DFT results

r2SCAN run on CaYCu2Ga4 [Amm2] finished: interband imaginary permittivity ε″ at 3 eV = 15, interband imaginary permittivity ε″ at 5 eV = 7.5
r2SCAN run on Sr2Ag2Sn [C2/c] finished: interband imaginary permittivity ε″ at 0.5 eV = 28, interband imaginary permittivity ε″ at 0.75 eV = 41, interband imaginary permittivity ε″ at 1 eV = 39, interband imaginary permittivity ε″ at 1.25 eV = 38, interband imaginary permittivity ε″ at 1.5 eV = 25, interband imaginary permittivity ε″ at 2 eV = 17
r2SCAN run on Y2ScInC [P4/mmm] finished: interband imaginary permittivity ε″ at 0.5 eV = 22, interband imaginary permittivity ε″ at 0.75 eV = 17, interband imaginary permittivity ε″ at 1 eV = 15, interband imaginary permittivity ε″ at 1.25 eV = 14, interband imaginary permittivity ε″ at 1.5 eV = 14, interband imaginary permittivity ε″ at 2 eV = 20
r2SCAN run on Nb3Rh2Au [P4/mmm] finished: interband imaginary permittivity ε″ at 0.5 eV = 107, interband imaginary permittivity ε″ at 0.75 eV = 56, interband imaginary permittivity ε″ at 1 eV = 51, interband imaginary permittivity ε″ at 1.25 eV = 35, interband imaginary permittivity ε″ at 1.5 eV = 32, interband imaginary permittivity ε″ at 2 eV = 29
r2SCAN run on CaAg [Cmcm] finished: interband imaginary permittivity ε″ at 3 eV = 2.8, interband imaginary permittivity ε″ at 5 eV = 2.6
r2SCAN run on Th2Zn2In [Cmmm] finished: interband imaginary permittivity ε″ at 0.5 eV = 55, interband imaginary permittivity ε″ at 0.75 eV = 46, interband imaginary permittivity ε″ at 1 eV = 43, interband imaginary permittivity ε″ at 1.25 eV = 40, interband imaginary permittivity ε″ at 1.5 eV = 45, interband imaginary permittivity ε″ at 2 eV = 32
r2SCAN run on Cu5Ga4 [P-1] finished: interband imaginary permittivity ε″ at 0.5 eV = 113, interband imaginary permittivity ε″ at 0.75 eV = 68, interband imaginary permittivity ε″ at 1 eV = 43, interband imaginary permittivity ε″ at 1.25 eV = 27, interband imaginary permittivity ε″ at 1.5 eV = 19, interband imaginary permittivity ε″ at 2 eV = 15
r2SCAN run on Mg5Ag3 [I4/mcm] finished: interband imaginary permittivity ε″ at 0.5 eV = 94, interband imaginary permittivity ε″ at 0.75 eV = 89, interband imaginary permittivity ε″ at 1 eV = 90, interband imaginary permittivity ε″ at 1.25 eV = 66, interband imaginary permittivity ε″ at 1.5 eV = 49, interband imaginary permittivity ε″ at 2 eV = 17
r2SCAN+rVV10 run on BaSbBr [P21/m] finished: interband imaginary permittivity ε″ at 0.5 eV = 12, interband imaginary permittivity ε″ at 0.75 eV = 14, interband imaginary permittivity ε″ at 1 eV = 13, interband imaginary permittivity ε″ at 1.25 eV = 11, interband imaginary permittivity ε″ at 1.5 eV = 11, interband imaginary permittivity ε″ at 2 eV = 13
r2SCAN run on ZrTi2AgC [P4/mmm] finished: interband imaginary permittivity ε″ at 3 eV = 10, interband imaginary permittivity ε″ at 5 eV = 8.3
r2SCAN run on Ba2PtZn2 [C2/m] finished: interband imaginary permittivity ε″ at 3 eV = 6.2, interband imaginary permittivity ε″ at 5 eV = 3.1
r2SCAN run on ordered Ta0.5Nb1.5GaB [P3m1] finished: interband imaginary permittivity ε″ at 0.5 eV = 32, interband imaginary permittivity ε″ at 0.75 eV = 29, interband imaginary permittivity ε″ at 1 eV = 28, interband imaginary permittivity ε″ at 1.25 eV = 25, interband imaginary permittivity ε″ at 1.5 eV = 21, interband imaginary permittivity ε″ at 2 eV = 18